Relaxed structures from a DFT study of a kink in the A step (close-packed, with a square microfacet) on the (111) surface of Rh (Fm-3m); unreconstructed, from the vicinal (15 13 23) surface with kinks 12.0 Å apart and terraces 8.7 Å wide

They can include metastable forms, forms that only their symmetry keeps from distorting, and reference structures, such as a clean host or a free molecule. Many lattices were held, and may come from another functional.

A slab (98 Rh atoms), relaxed in PBEsol:
98
Lattice="12.2292 0 0 0.2912 8.846 0 0 0 24" pbc="T T F"
Rh 5.637 2.925 6.12
Rh 3.068 3.411 6.233
Rh 0.464 3.883 6.352
Rh 10.065 4.359 6.471
Rh 7.424 4.804 6.577
Rh 4.804 5.31 6.684
Rh 2.183 5.789 6.805
Rh 11.793 6.258 6.926
Rh 9.168 6.729 7.039
Rh 6.555 7.225 7.16
Rh 3.935 7.718 7.276
Rh 1.313 8.202 7.398
Rh 10.938 8.689 7.516
Rh 8.032 0.315 7.621
Rh 5.408 0.815 7.671
Rh 2.775 1.311 7.793
Rh 0.146 1.793 7.911
Rh 9.756 2.28 8.043
Rh 7.169 2.756 8.173
Rh 4.515 3.265 8.36
Rh 1.88 3.751 8.489
Rh 11.498 4.233 8.608
Rh 8.872 4.731 8.738
Rh 6.255 5.238 8.877
Rh 3.634 5.739 9.004
Rh 1.009 6.225 9.128
Rh 10.62 6.709 9.248
Rh 8.003 7.196 9.364
Rh 5.384 7.695 9.472
Rh 2.768 8.176 9.588
Rh 12.376 8.664 9.714
Rh 9.466 0.303 9.824
Rh 6.844 0.791 9.938
Rh 4.225 1.277 10.055
Rh 1.603 1.76 10.171
Rh 11.213 2.246 10.298
Rh 8.592 2.738 10.42
Rh 5.973 3.229 10.553
Rh 3.348 3.718 10.678
Rh 0.726 4.206 10.811
Rh 10.338 4.691 10.934
Rh 7.708 5.186 11.073
Rh 5.083 5.673 11.206
Rh 2.464 6.157 11.335
Rh 12.078 6.647 11.468
Rh 9.459 7.133 11.59
Rh 6.836 7.625 11.706
Rh 4.216 8.114 11.821
Rh 1.6 8.603 11.939
Rh 10.92 0.243 12.061
Rh 8.304 0.732 12.179
Rh 5.685 1.221 12.294
Rh 3.061 1.713 12.41
Rh 0.442 2.199 12.532
Rh 10.057 2.689 12.665
Rh 7.437 3.173 12.794
Rh 4.812 3.66 12.927
Rh 2.182 4.155 13.066
Rh 11.794 4.64 13.189
Rh 9.172 5.128 13.322
Rh 6.547 5.617 13.447
Rh 3.928 6.108 13.58
Rh 1.307 6.6 13.702
Rh 10.917 7.086 13.829
Rh 8.295 7.569 13.945
Rh 5.676 8.055 14.062
Rh 3.054 8.543 14.176
Rh 0.144 0.182 14.286
Rh 9.753 0.67 14.412
Rh 7.136 1.151 14.528
Rh 4.517 1.65 14.636
Rh 1.9 2.137 14.752
Rh 11.511 2.621 14.872
Rh 8.887 3.107 14.996
Rh 6.265 3.608 15.123
Rh 3.648 4.115 15.262
Rh 1.023 4.613 15.392
Rh 10.64 5.095 15.511
Rh 8.006 5.581 15.64
Rh 5.351 6.09 15.827
Rh 2.764 6.566 15.957
Rh 12.374 7.053 16.089
Rh 9.745 7.535 16.207
Rh 7.112 8.031 16.329
Rh 4.488 8.531 16.379
Rh 1.582 0.157 16.484
Rh 11.207 0.644 16.602
Rh 8.586 1.128 16.724
Rh 5.966 1.621 16.84
Rh 3.352 2.118 16.961
Rh 0.727 2.588 17.074
Rh 10.337 3.057 17.195
Rh 7.716 3.536 17.316
Rh 5.096 4.042 17.423
Rh 2.456 4.487 17.529
Rh 12.056 4.963 17.648
Rh 9.453 5.435 17.767
Rh 6.884 5.921 17.88

A slab (74 Rh atoms), relaxed in PBEsol:
74
Lattice="12.2292 0 0 0.2912 8.846 0 0 0 21.1" pbc="T T F"
Rh 10.87 8.775 6.172
Rh 8.009 0.42 6.288
Rh 5.411 0.895 6.406
Rh 2.782 1.371 6.527
Rh 0.143 1.82 6.627
Rh 9.753 2.315 6.733
Rh 7.128 2.798 6.848
Rh 4.512 3.275 6.962
Rh 1.887 3.752 7.071
Rh 11.499 4.241 7.189
Rh 8.883 4.734 7.305
Rh 6.263 5.225 7.423
Rh 3.658 5.717 7.542
Rh 1.045 6.186 7.651
Rh 10.646 6.684 7.709
Rh 8.015 7.179 7.824
Rh 5.382 7.665 7.94
Rh 2.758 8.156 8.1
Rh 12.389 8.637 8.231
Rh 9.46 0.293 8.418
Rh 6.827 0.782 8.558
Rh 4.222 1.264 8.671
Rh 1.596 1.758 8.791
Rh 11.208 2.258 8.932
Rh 8.59 2.761 9.056
Rh 5.967 3.252 9.17
Rh 3.348 3.734 9.282
Rh 0.729 4.221 9.392
Rh 10.339 4.716 9.499
Rh 7.722 5.203 9.618
Rh 5.099 5.692 9.738
Rh 2.474 6.175 9.856
Rh 12.079 6.655 9.979
Rh 9.462 7.141 10.108
Rh 6.845 7.624 10.22
Rh 4.227 8.114 10.363
Rh 1.599 8.605 10.475
Rh 10.922 0.241 10.625
Rh 8.293 0.732 10.737
Rh 5.675 1.222 10.88
Rh 3.058 1.705 10.992
Rh 0.441 2.191 11.121
Rh 10.046 2.671 11.244
Rh 7.421 3.154 11.362
Rh 4.798 3.643 11.482
Rh 2.181 4.13 11.601
Rh 11.791 4.625 11.708
Rh 9.172 5.112 11.818
Rh 6.553 5.594 11.93
Rh 3.93 6.085 12.044
Rh 1.313 6.588 12.168
Rh 10.924 7.088 12.309
Rh 8.298 7.583 12.429
Rh 5.694 8.064 12.542
Rh 3.06 8.553 12.682
Rh 0.131 0.21 12.869
Rh 9.763 0.69 13
Rh 7.138 1.181 13.16
Rh 4.506 1.667 13.276
Rh 1.874 2.162 13.391
Rh 11.475 2.66 13.449
Rh 8.862 3.129 13.558
Rh 6.257 3.621 13.677
Rh 3.637 4.112 13.795
Rh 1.021 4.605 13.911
Rh 10.634 5.094 14.029
Rh 8.009 5.571 14.138
Rh 5.392 6.048 14.252
Rh 2.767 6.531 14.367
Rh 12.378 7.026 14.473
Rh 9.738 7.475 14.573
Rh 7.109 7.951 14.694
Rh 4.512 8.426 14.812
Rh 1.651 0.071 14.928
